Computed values

formula & symmetry & functional & remark & heat of formation [eV atom⁻¹] \\
\hline
KRbGa2Te4 & I422 & rSCAN & - & -0.83 \\
CaSn2O5 & Cmcm & HSE06 & - & -1.99 \\
B2 F2 O1 Pb1 S2 & Cm & rVV10 & - & -1.68 \\
Al1 Ga4 N4 P1 & R3m & LDA & doubtful: it includes the strain energy of another functional's geometry & -0.70 \\
Na2InAsIBr5 & P1 & LDA & doubtful: it includes the strain energy of another functional's geometry & -1.10 \\
As3 Hf2 Si1 & P$\bar{4}$m2 & PBEsol & - & -0.80 \\
La1 Mg2 Zn2 & I4/mmm & LDA & doubtful: it includes the strain energy of another functional's geometry & -0.19 \\
Ag2 Al1 Y3 & P$\bar{3}$m1 & LAK & doubtful: it includes the strain energy of another functional's geometry & -0.30 \\
RbCdIrI2Br2Cl2 & P1 & BLYP & - & -0.97 \\
Ba1 Li2 S2 & I4/mmm & WC & - & -1.67 \\
Au1 Ba1 In5 & P4/mmm & r²SCAN & - & -0.34 \\
Ir3 Si1 V2 & P4/mmm & r²SCAN & - & -0.59 \\